First-principles data

CdZn6S7 [R3m] by r²SCAN → theoretical E_gap 2.14 eV
Ba2Pd2Ag [C2/m] by vdW-DF-cx → theoretical E_gap 0.00 eV
CuAu-ordered copper aluminum diselenide [P-4m2] by r2SCAN+D3(BJ) → theoretical E_gap 1.58 eV; vs measured: CuAlSe2 (I-42d): band gap = 2.7 eV
Li5PSe [P4/mmm] by HSE06 → theoretical E_gap 1.95 eV
InGaAlP3 [P3m1], +1% biaxial strain in the (0001) plane by HSE06 → theoretical E_gap 1.90 eV
Hf2V3Mn [R-3m] by HSE06 → theoretical E_gap 0.00 eV
TaMn2S6 [C2/m] by HSE12 → theoretical E_gap 0.00 eV
Zr2AuCu [I4/mmm] by HSE06 → theoretical E_gap 0.00 eV
γ-germanium nitride [Fd-3m] by evGW0@PBEsol → theoretical E_gap 3.29 eV
GaAl3P3Sb [Pmm2], at the lattice parameters of GaAl3P3As by HSE06 → theoretical E_gap 1.19 eV
hafnium(IV) nitride (Hf3N4) [C2/m], (001)-plane biaxial strain: -1.5% by HSE12s → theoretical E_gap 1.88 eV; vs measured: unstrained Hf3N4 (cubic (c-Hf3N4), I-43d): band gap = 1.8 eV
ordered SrSe0.8Te0.2 [Immm], at the lattice parameters of Ba5Se4Te by evGW@r2SCAN → theoretical E_gap 3.81 eV